We ran HSE06 on orthorhombic-I HfO2 (Pbca) and found that its E_form is -3.62 eV/atom. Experimentally, HfO2 (monoclinic, P21/c) has a formation enthalpy of -1113 kJ/mol (298 K).
When TeClF5 (P1) is calculated with r2SCAN+rVV10, the E_form is -1.98 eV/atom.
When TlDyS2 (R-3m) is calculated with r2SCAN+rVV10, the E_form is -1.74 eV/atom.
We ran HSEsol on lanthanum orthotantalate (LaTaO4) (No. 33) and found that its E_form is -3.43 eV/atom.
When zirconium disilicide (ZrSi2) (No. 63) is calculated with r²SCAN, the E_form is -0.66 eV/atom. Measurements on ZrSi2 (Cmcm) find a formation enthalpy of -151 kJ/mol (C49, 298 K).
We ran r2SCAN+rVV10 on Na3LiBi4Se8 (No. 166) and found that its E_form is -0.84 eV/atom.
When Ni6SnTe2 (No. 107) is calculated with PBEsol, the E_form is -0.21 eV/atom.
When ullmannite-type BiIrSe is calculated with r2SCAN+rVV10, the E_form is -0.33 eV/atom.
When AlV2O4 (P21/m) is calculated with r²SCAN, the E_form is -2.76 eV/atom.
We ran r2SCAN+rVV10 on Rb3Mg3CH3Br8 (No. 62) and found that its E_form is -1.41 eV/atom.
We ran r²SCAN on La2Pt2O5 (No. 84) and found that its E_form is -2.38 eV/atom.
We ran r²SCAN on aluminum orthotantalate (AlTaO4) (No. 13) and found that its E_form is -3.21 eV/atom.